rhombohedral B<sub>3</sub>N<sub>2</sub>As (R32); HSE06+D3(BJ); energy of formation -0.54 eV per atom
monoclinic CdGa<sub>2</sub>Se<sub>2</sub>Te<sub>2</sub> (C2), As<sub>Te</sub> center, 1 of 10 replaced; revM11; calculated widest gap near the Fermi level 5.839 eV; calculated gap between filled and empty levels 5.839 eV; net spin moment of the cell 1 μB; largest spin moment on one atom 0.407 μB
MgRuO4 (P2/c); HSE03; density of states within about 0.4 eV of the Fermi level 0.408 states/eV per atom
monoclinic Ba<sub>2</sub>Bi<sub>2</sub>O<sub>2</sub>Te<sub>3</sub> (C2/m); SevenNet-0 (machine-learned potential); shear modulus (Hill average) 12.08 GPa; Young's modulus (Hill average) 31.31 GPa; Poisson's ratio (Hill average) 0.296; longitudinal speed of sound in a polycrystal 2.532 km/s; transverse speed of sound in a polycrystal 1.363 km/s; elastic Debye temperature 143.6 K